Relaxed structures from a DFT study of Ti on Si's site at the Si core of the 30° Shockley partial in SiC (F-43m)

They can include metastable forms and reference structures, such as a clean host or a free molecule. Learned potentials proposed many of the starting structures, and made any amorphous part.

The defect in the dipole's cell (C288Si287Ti, charge +2), relaxed in r2SCAN:
576
Lattice="16.4965 -15.1155 0.7512 15.6266 15.1155 -0.6638 0 0 12.3218" pbc="T T T"
C 9.605 7.232 -0.274
Si 20.336 5.352 -0.152
C 20.321 7.226 -0.166
Si 11.398 7.86 -0.196
Si 22.091 7.859 -0.223
C 11.411 9.77 -0.189
Si 13.271 2.828 -0.086
Si 18.61 2.833 -0.061
C 13.222 4.715 -0.14
C 18.572 4.714 -0.113
Si 15.001 5.34 -0.118
C 14.984 7.228 -0.135
Si 16.765 7.853 -0.128
C 16.768 9.74 -0.11
Si 13.215 10.375 -0.124
Si 18.547 10.364 -0.125
C 18.567 12.248 -0.078
C 13.255 12.271 -0.066
Si 11.669 0.302 0.046
Si 16.934 0.313 0.044
C 16.853 2.198 -0.042
Si 15.066 12.904 -0.037
C 9.976 -0.362 0.118
C 15.177 -0.318 0.058
C 13.501 -2.834 0.17
Si 9.989 -2.251 0.231
Si 20.616 -2.202 0.196
C 22.502 -5.351 0.321
C 24.264 -2.807 0.333
Si 8.253 -4.814 0.368
Si 24.287 -4.717 0.387
C 8.273 -2.996 0.361
C 6.463 -5.395 0.453
Si 4.706 -2.235 0.545
Si 26.051 -2.187 0.512
C 25.956 -0.269 0.466
C 4.736 -0.338 0.654
Si 3.051 0.32 0.736
C 31.684 -0.315 0.818
Si 29.939 0.334 0.87
C 3.239 2.211 0.909
Si 5.062 2.819 0.973
Si 26.527 2.907 1.145
C 5.099 4.713 1.058
C 26.548 4.769 1.175
Si 6.905 5.315 1.191
Si 8.706 7.869 1.24
C 7.369 -0.502 1.259
C 8.787 2.145 1.319
C 24.74 2.368 1.288
C 10.525 4.704 1.329
Si 22.988 5.399 1.306
C 22.984 7.258 1.304
Si 10.566 2.81 1.387
Si 21.255 2.856 1.433
C 15.903 4.713 1.433
C 21.234 4.732 1.383
Si 12.312 5.338 1.38
Si 17.675 5.343 1.426
C 12.3 7.235 1.356
C 17.657 7.225 1.41
Si 14.09 7.856 1.399
Si 19.431 7.853 1.384
C 14.1 9.75 1.416
C 19.429 9.732 1.398
Si 15.89 10.373 1.438
C 14.182 2.198 1.48
C 19.511 2.205 1.489
Si 15.949 2.828 1.485
C 15.927 12.265 1.493
Si 17.72 12.897 1.488
C 12.528 -0.323 1.625
C 17.84 -0.319 1.603
C 23.064 -0.306 1.565
Si 9.002 0.269 1.573
Si 14.281 0.312 1.592
Si 19.583 0.321 1.583
Si 24.671 0.556 1.567
C 14.407 -12.893 1.684
Si 16.197 -12.264 1.665
C 16.234 -10.377 1.729
Si 18.022 -9.753 1.742
Si 16.217 -4.718 1.743
C 16.17 -2.833 1.696
Si 12.609 -2.207 1.71
Si 17.935 -2.205 1.696
Si 12.7 -9.727 1.781
C 12.691 -7.853 1.799
C 18.03 -7.863 1.767
Si 14.467 -7.226 1.767
Si 19.817 -7.243 1.803
C 14.445 -5.345 1.756
C 19.805 -5.349 1.786
Si 10.888 -4.731 1.818
Si 21.587 -4.724 1.835
C 10.856 -2.851 1.783
C 21.546 -2.828 1.777
Si 7.359 -2.303 1.841
Si 23.316 -2.178 1.806
C 23.414 -7.886 1.92
Si 9.136 -7.242 1.902
C 9.125 -5.378 1.911
C 25.21 -5.324 1.959
Si 5.576 -4.764 2.009
C 5.589 -2.894 2.035
Si 27.004 -4.693 2.075
C 27.018 -2.724 2.112
Si 5.799 0.273 2.111
Si 28.881 -2.19 2.223
C 2.189 -0.324 2.268
Si 0.447 0.321 2.311
C 29.058 -0.313 2.374
Ti 27.139 0.282 2.38
C 5.99 2.153 2.504
C 27.388 2.271 2.672
Si 25.664 5.397 2.742
Si 7.818 2.743 2.782
C 7.814 4.664 2.767
C 23.878 4.808 2.834
Si 9.606 5.319 2.841
C 9.606 7.233 2.805
Si 23.878 2.969 2.857
C 13.219 4.712 2.939
Si 20.338 5.357 2.93
C 14.985 7.229 2.944
C 20.324 7.232 2.916
Si 11.396 7.866 2.875
Si 22.093 7.871 2.861
C 11.407 9.781 2.878
C 11.484 2.186 2.971
C 16.858 2.2 3.04
C 22.16 2.232 2.974
Si 13.265 2.823 2.997
Si 18.614 2.836 3.022
C 18.575 4.717 2.969
Si 15 5.34 2.963
Si 16.767 7.855 2.952
C 16.774 9.744 2.969
Si 13.211 10.382 2.952
Si 18.557 10.369 2.955
C 13.247 12.278 3.013
C 18.598 12.26 3.001
Si 15.056 12.907 3.044
C 15.195 -0.318 3.141
Si 11.586 0.304 3.138
Si 16.945 0.315 3.13
Si 22.196 0.345 3.094
C 17.063 -12.9 3.193
Si 18.863 -12.273 3.208
Si 15.271 -2.203 3.224
C 9.792 -0.342 3.218
C 20.479 -0.312 3.154
Si 13.545 -12.249 3.25
C 13.575 -10.365 3.303
C 18.907 -10.382 3.282
Si 20.704 -9.765 3.339
Si 15.356 -9.739 3.28
C 15.356 -7.855 3.303
Si 17.137 -7.231 3.304
C 11.786 -5.354 3.344
C 17.119 -5.344 3.292
Si 13.552 -4.718 3.297
Si 18.897 -4.722 3.31
C 13.512 -2.837 3.25
C 18.851 -2.833 3.26
Si 9.944 -2.217 3.316
Si 20.618 -2.201 3.28
C 10.033 -7.862 3.414
C 20.72 -7.866 3.357
Si 11.805 -7.227 3.352
Si 22.514 -7.246 3.433
C 22.517 -5.332 3.401
C 24.317 -2.75 3.415
C 6.456 -5.374 3.537
Si 8.218 -4.732 3.455
Si 24.308 -4.689 3.467
C 8.18 -2.817 3.453
Si 4.768 -2.244 3.621
Si 26.152 -2.188 3.715
C 4.947 -0.35 3.711
Si 3.149 0.304 3.8
C 31.655 -0.314 3.912
Si 29.913 0.337 3.957
Si 24.789 0.53 4.009
C 3.263 2.199 3.983
Si 5.076 2.808 4.046
C 26.376 -0.339 4.129
C 5.105 4.708 4.131
Si 26.545 2.926 4.234
C 26.551 4.784 4.262
Si 6.907 5.314 4.267
Si 8.705 7.867 4.319
C 8.752 2.127 4.418
C 24.786 2.343 4.364
C 10.517 4.695 4.411
Si 22.992 5.398 4.393
C 12.296 7.235 4.432
C 22.985 7.257 4.387
Si 10.552 2.796 4.474
Si 21.261 2.86 4.513
C 15.904 4.714 4.513
C 21.237 4.734 4.466
Si 12.307 5.335 4.459
Si 17.675 5.343 4.507
C 17.656 7.225 4.491
Si 14.088 7.856 4.477
Si 19.43 7.852 4.467
C 14.098 9.75 4.493
C 19.427 9.729 4.483
Si 15.89 10.373 4.515
C 23.206 -0.265 4.639
C 14.184 2.198 4.558
C 19.517 2.207 4.573
Si 15.951 2.829 4.565
C 15.929 12.265 4.567
Si 17.722 12.897 4.559
Si 16.192 -12.261 4.745
C 12.535 -0.325 4.673
C 17.848 -0.316 4.694
Si 14.285 0.312 4.655
Si 19.594 0.324 4.675
C 14.402 -12.891 4.767
C 16.234 -10.374 4.81
Si 18.022 -9.748 4.822
C 18.033 -7.857 4.847
Si 14.469 -7.223 4.849
C 14.447 -5.342 4.839
Si 16.22 -4.716 4.825
C 10.857 -2.856 4.838
C 16.174 -2.83 4.78
Si 12.61 -2.209 4.778
Si 17.94 -2.203 4.78
Si 8.93 0.262 4.825
Si 12.702 -9.721 4.862
C 12.694 -7.848 4.882
Si 19.821 -7.236 4.884
C 19.814 -5.34 4.866
Si 10.889 -4.733 4.886
Si 21.6 -4.711 4.914
C 21.573 -2.809 4.854
Si 23.356 -2.153 4.885
C 23.415 -7.887 4.999
Si 9.137 -7.242 4.963
C 9.126 -5.381 4.957
C 25.215 -5.329 5.04
Si 5.573 -4.769 5.104
C 5.576 -2.903 5.149
Si 7.337 -2.297 5.103
Si 27.021 -4.733 5.175
C 27.066 -2.838 5.24
Si 28.885 -2.208 5.322
C 2.201 -0.322 5.313
Si 0.454 0.321 5.37
Si 5.722 0.29 5.365
C 29.029 -0.311 5.489
Si 27.313 0.361 5.564
C 5.957 2.177 5.602
C 7.342 -0.491 5.682
C 27.394 2.242 5.731
C 7.807 4.671 5.849
Si 25.663 5.405 5.82
Si 7.798 2.757 5.872
Si 23.894 2.922 5.913
C 23.892 4.775 5.914
Si 9.604 5.319 5.923
C 9.605 7.23 5.885
Si 22.092 7.857 5.946
C 11.5 2.187 6.048
C 13.221 4.716 6.018
Si 15 5.342 6.042
Si 20.338 5.352 6.013
C 14.983 7.229 6.023
C 20.322 7.226 5.998
Si 11.401 7.852 5.963
Si 16.764 7.854 6.032
C 16.767 9.74 6.049
C 11.419 9.751 5.972
Si 13.217 10.372 6.037
Si 18.546 10.364 6.035
Si 22.268 0.371 6.149
C 16.857 2.2 6.122
C 22.171 2.237 6.054
Si 13.271 2.829 6.074
Si 18.616 2.835 6.104
C 18.574 4.716 6.051
C 18.566 12.248 6.083
C 13.263 12.267 6.1
Si 15.069 12.9 6.127
C 15.181 -0.316 6.223
C 20.54 -0.306 6.231
Si 11.668 0.302 6.207
Si 16.941 0.315 6.213
C 17.066 -12.9 6.268
Si 18.866 -12.274 6.283
Si 13.549 -12.247 6.329
C 13.503 -2.832 6.331
C 18.866 -2.826 6.34
Si 15.266 -2.201 6.305
C 9.976 -0.362 6.279
C 13.574 -10.366 6.384
C 18.909 -10.382 6.357
Si 20.706 -9.769 6.416
Si 15.356 -9.739 6.361
C 15.358 -7.855 6.384
C 20.722 -7.868 6.436
Si 11.801 -7.222 6.433
Si 17.14 -7.229 6.384
C 11.778 -5.347 6.425
C 17.125 -5.341 6.372
Si 13.548 -4.715 6.378
Si 18.904 -4.717 6.39
Si 9.988 -2.251 6.393
Si 20.64 -2.197 6.358
C 10.025 -7.847 6.497
Si 22.515 -7.247 6.513
C 22.519 -5.333 6.481
Si 8.253 -4.814 6.53
Si 24.311 -4.694 6.547
C 8.273 -2.995 6.523
C 24.323 -2.757 6.496
C 6.464 -5.396 6.619
Si 4.706 -2.235 6.706
Si 26.158 -2.201 6.762
C 4.736 -0.339 6.816
Si 3.051 0.319 6.898
C 26.332 -0.297 7.026
C 31.684 -0.319 6.993
Si 29.942 0.327 7.036
C 3.239 2.211 7.07
Si 5.061 2.819 7.133
C 5.099 4.712 7.219
Si 26.559 2.918 7.295
C 26.55 4.772 7.333
C 7.369 -0.503 7.42
Si 24.782 0.512 7.403
Si 6.904 5.314 7.351
Si 8.705 7.864 7.4
C 8.786 2.145 7.479
C 24.789 2.304 7.45
Si 10.565 2.809 7.548
C 10.524 4.702 7.49
C 21.24 4.727 7.548
Si 12.311 5.335 7.541
Si 23 5.374 7.476
C 12.301 7.228 7.518
C 22.989 7.24 7.471
Si 19.429 7.853 7.546
C 14.181 2.199 7.64
Si 15.949 2.83 7.645
Si 21.268 2.854 7.598
C 15.902 4.715 7.593
Si 17.673 5.344 7.587
C 17.655 7.226 7.57
Si 14.089 7.853 7.56
C 14.101 9.745 7.579
C 19.428 9.732 7.559
Si 15.891 10.37 7.599
Si 9.001 0.268 7.734
C 19.524 2.205 7.652
C 15.93 12.261 7.656
Si 17.721 12.895 7.65
C 14.408 -12.895 7.846
Si 16.197 -12.265 7.826
C 12.527 -0.323 7.786
C 17.864 -0.315 7.767
C 23.215 -0.285 7.775
Si 14.28 0.313 7.752
Si 19.619 0.324 7.753
C 16.234 -10.376 7.89
Si 18.023 -9.751 7.903
Si 12.701 -9.724 7.94
C 18.034 -7.86 7.927
Si 14.469 -7.224 7.928
C 14.447 -5.343 7.916
C 19.814 -5.342 7.947
Si 16.221 -4.715 7.903
C 10.855 -2.852 7.944
C 16.177 -2.829 7.856
C 21.576 -2.814 7.937
Si 12.609 -2.207 7.871
Si 17.945 -2.201 7.856
C 12.692 -7.851 7.959
Si 19.821 -7.238 7.964
Si 10.887 -4.731 7.98
Si 21.6 -4.716 7.995
Si 7.358 -2.303 8.002
Si 23.362 -2.184 7.979
C 23.413 -7.888 8.081
Si 9.137 -7.245 8.065
C 9.124 -5.381 8.074
C 25.214 -5.333 8.122
Si 5.575 -4.764 8.171
C 5.588 -2.894 8.196
Si 27.02 -4.736 8.25
C 27.058 -2.832 8.303
Si 5.799 0.273 8.272
Si 28.879 -2.215 8.394
C 2.191 -0.326 8.431
C 29.004 -0.313 8.541
Si 0.45 0.319 8.473
Si 27.285 0.369 8.6
C 5.99 2.152 8.664
C 27.388 2.244 8.804
Si 7.817 2.742 8.942
C 7.813 4.662 8.928
Si 25.667 5.383 8.901
Si 23.895 2.881 9.043
C 23.899 4.744 9.001
Si 9.605 5.316 9.002
C 9.605 7.226 8.966
Si 11.399 7.851 9.043
Si 22.093 7.867 9.02
C 11.483 2.185 9.131
C 22.168 2.221 9.144
C 13.217 4.711 9.101
C 18.574 4.717 9.128
Si 14.999 5.339 9.124
Si 20.337 5.354 9.09
C 14.984 7.228 9.106
C 20.322 7.23 9.076
Si 16.766 7.854 9.114
C 16.774 9.743 9.131
C 11.413 9.752 9.052
Si 13.212 10.37 9.117
Si 18.557 10.368 9.116
C 16.857 2.2 9.198
Si 13.264 2.822 9.158
Si 18.614 2.835 9.18
C 13.25 12.267 9.18
C 18.599 12.259 9.162
Si 15.057 12.897 9.208
C 15.196 -0.318 9.297
C 20.537 -0.31 9.318
Si 11.585 0.304 9.299
Si 16.947 0.315 9.285
Si 22.274 0.356 9.287
C 17.063 -12.902 9.355
Si 18.862 -12.274 9.369
Si 13.547 -12.249 9.407
C 18.906 -10.383 9.443
Si 15.354 -9.741 9.44
C 13.512 -2.838 9.41
C 18.86 -2.829 9.418
Si 15.271 -2.203 9.383
Si 20.632 -2.201 9.439
C 9.791 -0.343 9.379
C 13.571 -10.368 9.464
Si 20.703 -9.766 9.5
C 15.356 -7.856 9.463
C 20.719 -7.868 9.518
Si 11.803 -7.232 9.513
Si 17.137 -7.231 9.464
C 11.785 -5.358 9.504
C 17.121 -5.343 9.452
Si 13.552 -4.72 9.457
Si 18.9 -4.72 9.47
Si 9.944 -2.218 9.477
C 10.032 -7.873 9.576
Si 22.512 -7.25 9.594
C 22.515 -5.337 9.563
Si 8.217 -4.734 9.616
Si 24.308 -4.701 9.63
C 8.179 -2.819 9.614
C 24.317 -2.766 9.583
C 6.455 -5.377 9.697
Si 4.768 -2.243 9.782
Si 26.158 -2.199 9.825
C 4.949 -0.35 9.872
C 26.345 -0.295 10.039
Si 3.152 0.303 9.96
C 31.651 -0.321 10.069
Si 29.915 0.326 10.109
C 3.263 2.198 10.144
Si 5.076 2.807 10.207
C 5.104 4.706 10.292
Si 26.544 2.905 10.389
C 26.549 4.763 10.42
Si 6.906 5.311 10.428
Si 22.992 5.385 10.545
C 22.985 7.247 10.539
Si 8.703 7.861 10.48
C 8.752 2.126 10.579
C 24.791 2.259 10.58
Si 10.552 2.796 10.636
C 10.517 4.694 10.573
C 21.234 4.729 10.623
Si 12.308 5.332 10.624
C 12.297 7.23 10.6
Si 14.088 7.853 10.641
Si 19.428 7.852 10.626
C 19.426 9.729 10.643
C 14.183 2.197 10.718
C 19.511 2.203 10.727
Si 15.95 2.828 10.723
Si 21.254 2.854 10.678
C 15.903 4.713 10.673
Si 17.674 5.342 10.667
C 17.655 7.224 10.651
C 14.1 9.746 10.658
Si 15.891 10.371 10.678
C 15.93 12.262 10.73
Si 17.723 12.896 10.721
C 12.534 -0.326 10.833
C 17.845 -0.318 10.842
Si 14.283 0.311 10.813
Si 19.592 0.32 10.826
C 14.399 -12.898 10.926
Si 16.191 -12.265 10.906
C 16.172 -2.833 10.938
Si 12.609 -2.211 10.938
Si 17.937 -2.204 10.936
C 23.196 -0.3 10.87
Si 24.873 0.428 10.857
C 16.23 -10.377 10.97
Si 18.019 -9.751 10.983
Si 12.699 -9.729 11.023
C 12.69 -7.854 11.043
C 18.029 -7.861 11.008
Si 14.467 -7.227 11.01
Si 19.817 -7.242 11.045
C 14.445 -5.345 10.999
C 19.807 -5.348 11.027
Si 10.888 -4.735 11.046
Si 16.218 -4.718 10.985
C 10.856 -2.858 10.999
C 21.555 -2.825 11.015
Si 8.93 0.261 10.986
Si 9.136 -7.249 11.122
C 9.125 -5.386 11.118
Si 21.59 -4.724 11.076
Si 23.331 -2.194 11.059
C 23.412 -7.892 11.16
C 25.208 -5.339 11.204
Si 5.572 -4.769 11.263
Si 27.011 -4.735 11.327
C 5.576 -2.903 11.309
Si 7.337 -2.296 11.263
C 27.037 -2.834 11.376
Si 28.867 -2.222 11.477
C 2.202 -0.323 11.472
Si 0.456 0.32 11.525
Si 5.723 0.29 11.526
C 29.003 -0.323 11.637
Si 27.302 0.365 11.641
C 7.342 -0.491 11.843
C 5.958 2.177 11.763
C 27.397 2.235 11.891
Si 7.799 2.757 12.034
C 7.808 4.672 12.01
Si 25.658 5.396 11.98
Si 23.867 2.936 12.097
C 23.879 4.786 12.068
Si 9.604 5.32 12.084
C 11.501 2.187 12.21
C 22.148 2.224 12.214
Si 22.207 0.342 12.341
C 17.066 -12.902 12.427
Si 18.866 -12.275 12.443
C 20.484 -0.314 12.38
Si 13.55 -12.249 12.491
C 13.571 -10.369 12.545
C 18.907 -10.385 12.518
Si 15.354 -9.742 12.522
C 15.355 -7.858 12.544
Si 17.136 -7.234 12.545
C 17.118 -5.347 12.533
Si 13.546 -4.717 12.538
C 18.849 -2.835 12.499
Si 15.263 -2.203 12.464
Si 20.704 -9.773 12.576
C 20.716 -7.875 12.597
Si 11.799 -7.226 12.594
C 11.776 -5.349 12.586
Si 18.896 -4.724 12.551
C 10.024 -7.853 12.656
Si 22.507 -7.257 12.674
